Simulation summary

GGA-PBEsol run on clean 2×1-reconstructed Si(001) surface, band of the rock of SiH2 bonded to Cl and Si (mixed with the motion of the slab's own bonds; one mode per cell) at the reacting site after the step SiH3Cl(g) → SiH2Cl* + H* (at the two atoms of one dimer (bare Si and bare Si)), slab model with a cell area of 2.4 nm² (remark: not checked against measurements; the product may have lower forms) finished: infrared intensity (per cell, field normal to the surface) = 1.4 km/mol
HSE06 on r²SCAN+rVV10 geometries run on Sb-doped polar orthorhombic Hf0.5Zr0.5O2 (Pca2₁) with Sb on 18.8% of cation sites and charge-compensating vacancies on 4.69% of O sites, 0 GPa, one Hf13Zr13Sb6O61 quasirandom supercell, spatially uniform +P to −P switching, cross-plane oxygen motion through Pbcm (remark: not checked against measurements) finished: switching barrier = 197.5 meV per formula unit
HSE06 run on H interstitial in low-density amorphous InGaZnO4 (5.24 g/cm³), mean over 6 sites with 1 Ga around the site, Fermi level at the conduction band minimum, against ½H2 (remark: a learned potential made the glass; not checked against measurements) finished: formation energy (charge -1, counting only the hydride at -1) = 0.91 eV
ωB97X-D3(BJ) run on gaseous Zn(CF3)2⁻, doublet, anion of: bis(trifluoromethyl)zinc finished: zero-point energy = 0.672 eV
PBE0-D3(BJ) run on gas-phase reaction SeH2 + H2O → SeH(OH) + H2 (remark: not checked against measurements) finished: reaction enthalpy at 298 K = 131.9 kJ/mol, reaction entropy at 298 K and 1 bar = -14 J/(mol K)
harmonic transition-state theory on rev-vdW-DF2 run on CHNH* dissociation into CH* and NH* on the Al-terminated θ-CuAl2(001) surface (remark: this method missed its lab check on barriers) finished: log10 of the forward rate constant in s⁻¹ (200 °C) = 3.0, log10 of the forward rate constant in s⁻¹ (300 °C) = 4.7, log10 of the forward rate constant in s⁻¹ (400 °C) = 6.0, log10 of the backward rate constant in s⁻¹ (300 °C, per site at unit coverages) = -7.8
r²SCAN ΔSCF run on monoclinic ZrO2(010) between TiN(001) electrodes with 5.5 more O per nm², O atom (bonded to 3 Ti at 1.88 to 2.05 Å; bonded to the added Ti; 1.8 Å into the monoclinic ZrO2(010) from the electrode's outer plane) at Ti on Zr's site (3.0 Å into the monoclinic ZrO2(010) from the electrode's outer plane) in a stack (remark: atoms' shifts narrowly missed their lab check; one small model of the interface; the shift's zero is unsure by a few tenths of an eV) finished: core-level O 1s binding-energy shift (relative to the mean line 3 to 5.5 Å from the metal in the monoclinic ZrO2(010) without the defect) = -0.61 eV
optB88-vdW//r²SCAN+rVV10 run on amorphous Si3N4 with 4.3 NH2 and 4.3 NH per nm², reaction [C5H7O2]* + Ti(NMe2)4 → NMe2* + [C5H7O2]Ti(NMe2)3 (Ti(NMe2)4 = tetrakis(dimethylamido)titanium) at a full inhibitor layer of acetylacetone (enol) (bound by Hacac + NH2* → C5H7O2* + NH3; 3.4 per nm²), 1.16 nm² cell (remark: not checked against measurements; from a constrained structure, not a true saddle; its edge-sharing tetrahedra may be unusually reactive; one patch of a glass that a learned potential made; the slab has a lower form) finished: transition-state energy (relative to the separated reactants) = 4.46 eV, activation barrier (from the adsorbed state) = 5.44 eV